Computed values

Crystal & System & Theory & Remark & Mean reaction energy (from zero up to this coverage) [eV] \\
\hline
F-adsorbed HfN(100) (θ = 19.6 F/nm², initially adsorbate-free surface) & reaction F(g) → F(surface), 0.81 nm² cell & RPBE//r2SCAN+rVV10 & not checked against measurements; a rebuilt layer, which a real surface needn't reach; the slab may be too thin & -5.38 \\